Formula, System, Functional, Remark, Result
As substituting for Al near the interface of Al₂O₃ with the cation-terminated In₀.₅Ga₀.₅As(001) surface, "2.1 Å into the amorphous Al2O3 from interface 1, the upper cation-terminated (001) face of In0.5Ga0.5As against Al2O3, at a site bonded to 6 O", HSE06, one site in one model; includes a wider rearrangement of the stack; not converged with the cell's size; this method missed its lab check, "disproportionation energy U_eff for 2 D^q → D^(q+1) + D^(q−1), q = +1 -1.66 eV"
nitrogen vacancy near the Si₂N₂O/Si(001) interface, "Si side of interface 1, 0.2 Å in, site bound to 3 Si", TASK, one site in one model; the defect moves or rebonds away from this site; the same calculation in HSE06 missed its lab check, "disproportionation energy U_eff for 2 D^q → D^(q+1) + D^(q−1), q = 0 0.15 eV"
silicon monovacancy near the interface of Si₄O₅N₂ with the (001) face of silicon, "0.6 Å into the Si from interface 2, at a site bonded to 2 O + 2 Si", TASK, one site in one model; a nearby site is lower; a lower state of another sort isn't counted; the defect moves or rebonds away from this site; includes a wider rearrangement of the stack; the carrier is trapped on other atoms nearby; its rebonding leaves an atom further out short of a bond; the same calculation in HSE06 missed its lab check, "disproportionation energy U_eff for 2 D^q → D^(q+1) + D^(q−1), q = 0 2.44 eV"
O interstitial near the o-Hf₀.₅Zr₀.₅O₂(100)/a-SiO₂ interface, "depth 0.8 Å in amorphous SiO₂ measured from interface 2, bonds to 1 O and 1 Si in the +2 charge state and to 1 Hf and 2 Si in the -2 state", TASK, one site in one model; includes a wider rearrangement of the stack; its rebonding leaves an atom further out short of a bond; the same calculation in HSE06 missed its lab check, "disproportionation energy U_eff for 2 D^q → D^(q+1) + D^(q−1), q = +1 0.60 eV"
O vacancy near the interface of amorphous Al₂O₃ on cubic bixbyite In₂O₃(001), "within a-Al₂O₃, 4.1 Å beyond interface 2, first shell of 3 Al", HISS, one site in one model; a nearby site is lower; a lower state of another sort isn't counted; not converged with the cell's size; a lower structure may be missing; the same calculation in HSE06 missed its lab check, "disproportionation energy U_eff for 2 D^q → D^(q+1) + D^(q−1), q = +1 -0.85 eV"
Ga vacancy near the Al₂SiO₅/GaN(0001) interface, "4.1 Å deep in GaN from interface 2, the N-polar (0001̄) face of GaN in contact with Al₂SiO₅, 4-fold N coordinated", TASK, one site in one model; a nearby site is lower; a lower state of another sort isn't counted; the same calculation in HSE06 missed its lab check, "disproportionation energy U_eff for 2 D^q → D^(q+1) + D^(q−1), q = -2 0.41 eV"
interstitial O near the interface of Al2O3 on GaN(0001), "2.2 Å into the GaN from interface 1, the Ga face, (0001), of GaN against Al2O3, bonded to 4 Ga at charge +2, bonded to 3 Ga at charge -2", TASK, one site in one model; includes a wider rearrangement of the stack; the defect moves or rebonds away from this site; its depth differs with its charge; the same calculation in HSE06 missed its lab check, "disproportionation energy U_eff for 2 D^q → D^(q+1) + D^(q−1), q = +1 1.00 eV; disproportionation energy U_eff for 2 D^q → D^(q+1) + D^(q−1), q = 0 1.14 eV"
interstitial H near the interface of SiO2 on Si(001) under 1.5% biaxial compression, "1.4 Å into the amorphous SiO2 from interface 1, bonded to 1 Si at charge +1, bonded to 1 O at charge -1", r2SCAN, "one site in one model; its rebonding leaves an atom further out short of a bond; the H stays a proton, with its electrons on the stack's own atoms; the same calculation in HSE06 missed its lab check", "disproportionation energy U_eff for 2 D^q → D^(q+1) + D^(q−1), q = 0 -0.40 eV"
Ga-site vacancy close to the interface of SiO₂ on the polar GaN faces, "in GaN, 0.6 Å from interface 1 (GaN (0001), Ga face, against SiO₂), 3 N + 1 O neighbours", HSE06, one site in one model; a nearby site is lower; a lower state of another sort isn't counted; includes a wider rearrangement of the stack; the carrier is trapped on other atoms nearby; this method missed its lab check, "disproportionation energy U_eff for 2 D^q → D^(q+1) + D^(q−1), q = 0 -0.09 eV; disproportionation energy U_eff for 2 D^q → D^(q+1) + D^(q−1), q = -1 -0.91 eV"
near-interface H interstitial in Si₃N₄/Si(111), "bonded to 2 Si (charge +1) or 1 Si (charge -1), 5.8 Å into Si from interface 1", HSE06, one site in one model; this method missed its lab check, "disproportionation energy U_eff for 2 D^q → D^(q+1) + D^(q−1), q = 0 -0.14 eV"
interstitial C near the nitrided SiO₂/4H-SiC(112̄0) interface, "depth 0.9 Å in amorphous SiO₂ measured from interface 2, 1 N bonds in the +2 charge state, 1 H + 1 O + 2 Si bonds in the -2 charge state", HISS, one site in one model; the defect moves or rebonds away from this site; the same calculation in HSE06 missed its lab check, "disproportionation energy U_eff for 2 D^q → D^(q+1) + D^(q−1), q = 0 2.87 eV"
an As vacancy near the interface of HfO2 on Ga-terminated GaAs(001), "1.8 Å into the GaAs from interface 1, the upper cation-terminated (001) face of GaAs against HfO2, at a site bonded to 4 Ga", r2SCAN, one site in one model; the same calculation in HSE06 missed its lab check, "disproportionation energy U_eff for 2 D^q → D^(q+1) + D^(q−1), q = +2 -0.54 eV; disproportionation energy U_eff for 2 D^q → D^(q+1) + D^(q−1), q = +1 1.03 eV; disproportionation energy U_eff for 2 D^q → D^(q+1) + D^(q−1), q = 0 0.07 eV"
As vacancy near the interface of pseudomorphic In₀.₅Al₀.₅As on In₀.₅Ga₀.₅As(001), "distance into In₀.₅Al₀.₅As from interface 2: 8.1 Å, first coordination shell of 2 Al and 2 In", HISS, one site in one model; the same calculation in HSE06 missed its lab check, "disproportionation energy U_eff for 2 D^q → D^(q+1) + D^(q−1), q = 0 -0.10 eV"
N on O's site in amorphous Ga-Zn oxide (Ga:Zn = 1:2), "at an O site originally bonded to Ga at 1.89 Å, Ga at 1.95 Å, Zn at 2.09 Å, Zn at 2.15 Å", HSE06 (relaxed in HSE06), "a learned potential made the glass; not checked against measurements, and a related check on crystals missed; one site in one model; may include the glass's own relaxation", effective correlation energy U -0.57 eV
a Ga vacancy near the interface of Si3N4 on the polar faces of Al0.25Ga0.75N, "5.8 Å into the Al0.25Ga0.75N from interface 1, the metal face, (0001), of Al0.25Ga0.75N against Si3N4, at a site bonded to 4 N", HISS, one site in one model; the defect moves or rebonds away from this site; the same calculation in HSE06 missed its lab check, "disproportionation energy U_eff for 2 D^q → D^(q+1) + D^(q−1), q = +3 0.86 eV"
Si on Hf's site near the interface of amorphous HfO2 on amorphous In3GaZn2O8, "0.2 Å into the amorphous In3GaZn2O8 from interface 1, at a site bonded to 6 O", r2SCAN, one site in one model; includes a wider rearrangement of the stack; involves a charge at which the stack's own anions bond to each other; not converged with the cell's size; the same calculation in HSE06 missed its lab check, "disproportionation energy U_eff for 2 D^q → D^(q+1) + D^(q−1), q = +1 -0.86 eV"